DFT results

[r²SCAN + spin-orbit coupling] Ca2InAlO5 (space group Cmc21): VB spin splitting = 2 meV, spin splitting of the conduction band = 0.00 meV
[r²SCAN + spin-orbit coupling] MgZrS3 (space group P21/m): VB spin splitting = 0.00 meV, k-linear spin-splitting coefficient of the valence band = 0.00 eV Å, spin splitting of the conduction band = 0.00 meV, CB spin-splitting coefficient α = 0.00 eV Å
[r²SCAN + spin-orbit coupling] BaSr2Sc2O6 (space group I4/mmm): VB spin splitting = 0.00 meV, k-linear spin-splitting coefficient of the valence band = 0.00 eV Å, spin splitting of the conduction band = 0.00 meV, CB spin-splitting coefficient α = 0.00 eV Å
[r²SCAN + spin-orbit coupling] CaMgAsI (space group R-3m): VB spin splitting = 0.00 meV, k-linear spin-splitting coefficient of the valence band = 0.00 eV Å, spin splitting of the conduction band = 0.00 meV, CB spin-splitting coefficient α = 0.00 eV Å
[r²SCAN + spin-orbit coupling] C8H14N2O7 (space group P-1): VB spin splitting = 0.00 meV, k-linear spin-splitting coefficient of the valence band = 0.00 eV Å, spin splitting of the conduction band = 0.00 meV, CB spin-splitting coefficient α = 0.00 eV Å
[r²SCAN + spin-orbit coupling] La4N2S3 (space group C2/m): VB spin splitting = 0.00 meV, k-linear spin-splitting coefficient of the valence band = 0.00 eV Å, spin splitting of the conduction band = 0.00 meV, CB spin-splitting coefficient α = 0.00 eV Å
[r²SCAN + spin-orbit coupling] BaCuInP2 (space group C2/m): VB spin splitting = 0.00 meV, k-linear spin-splitting coefficient of the valence band = 0.00 eV Å, spin splitting of the conduction band = 0.00 meV, CB spin-splitting coefficient α = 0.00 eV Å
[r²SCAN + spin-orbit coupling] orthorhombic zinc tin nitride (space group Pna21): VB spin splitting = 0.00 meV, k-linear spin-splitting coefficient of the valence band = 0.09 eV Å, spin splitting of the conduction band = 0.00 meV
[r²SCAN + spin-orbit coupling] CaZr(AsO4)2 (space group I-4m2): VB spin splitting = 0.00 meV, spin splitting of the conduction band = 0.00 meV
[r²SCAN + spin-orbit coupling] C32H26O2 (space group P-1): VB spin splitting = 0.00 meV, k-linear spin-splitting coefficient of the valence band = 0.00 eV Å, spin splitting of the conduction band = 0.00 meV, CB spin-splitting coefficient α = 0.00 eV Å
[r²SCAN + spin-orbit coupling] CaMg2N2 (space group P-3m1): VB spin splitting = 0.00 meV, k-linear spin-splitting coefficient of the valence band = 0.00 eV Å, spin splitting of the conduction band = 0.00 meV, CB spin-splitting coefficient α = 0.00 eV Å
[r²SCAN + spin-orbit coupling] Y2O2(SO4) (space group I-42m): VB spin splitting = 0.00 meV, spin splitting of the conduction band = 0.00 meV
[r²SCAN + spin-orbit coupling] RbTlZnF6 (space group P312): VB spin splitting = 8 meV, spin splitting of the conduction band = 0.00 meV
[r²SCAN + spin-orbit coupling] K4RaH6 (space group Cmcm): VB spin splitting = 0.00 meV, k-linear spin-splitting coefficient of the valence band = 0.00 eV Å, spin splitting of the conduction band = 0.00 meV, CB spin-splitting coefficient α = 0.00 eV Å
[r²SCAN + spin-orbit coupling] C7H13NO8 (space group P21): VB spin splitting = 0.00 meV, spin splitting of the conduction band = 0.00 meV
[r²SCAN + spin-orbit coupling] IrAsTe (space group P213): VB spin splitting = 80 meV, spin splitting of the conduction band = 0.00 meV, CB spin-splitting coefficient α = 0.05 eV Å
[r²SCAN + spin-orbit coupling] CsMgAsS3 (space group P21/m): VB spin splitting = 0.00 meV, k-linear spin-splitting coefficient of the valence band = 0.00 eV Å, spin splitting of the conduction band = 0.00 meV, CB spin-splitting coefficient α = 0.00 eV Å
[r²SCAN + spin-orbit coupling] K2ZrI6 (space group R-3): VB spin splitting = 0.00 meV, k-linear spin-splitting coefficient of the valence band = 0.00 eV Å, spin splitting of the conduction band = 0.00 meV, CB spin-splitting coefficient α = 0.00 eV Å
[r²SCAN + spin-orbit coupling] RbLiThO3 (space group Cmcm): VB spin splitting = 0.00 meV, k-linear spin-splitting coefficient of the valence band = 0.00 eV Å, spin splitting of the conduction band = 0.00 meV, CB spin-splitting coefficient α = 0.00 eV Å
[r²SCAN + spin-orbit coupling] C16H8Br2N2 (space group Cc): VB spin splitting = 8 meV, spin splitting of the conduction band = 1 meV
[r²SCAN + spin-orbit coupling] AgGaGeSe4 (space group I-4): VB spin splitting = 0.00 meV, k-linear spin-splitting coefficient of the valence band = 0.07 eV Å, spin splitting of the conduction band = 0.00 meV
[r²SCAN + spin-orbit coupling] HgPtTeO6 (space group P-31c): VB spin splitting = 0.00 meV, k-linear spin-splitting coefficient of the valence band = 0.00 eV Å, spin splitting of the conduction band = 0.00 meV, CB spin-splitting coefficient α = 0.00 eV Å
[r²SCAN + spin-orbit coupling] SrLa2WO7 (space group P21/c): VB spin splitting = 0.00 meV, k-linear spin-splitting coefficient of the valence band = 0.00 eV Å, spin splitting of the conduction band = 0.00 meV, CB spin-splitting coefficient α = 0.00 eV Å
[r²SCAN + spin-orbit coupling] HgC12N6H8Br2 (space group P-1): VB spin splitting = 0.00 meV, k-linear spin-splitting coefficient of the valence band = 0.00 eV Å, spin splitting of the conduction band = 0.00 meV, CB spin-splitting coefficient α = 0.00 eV Å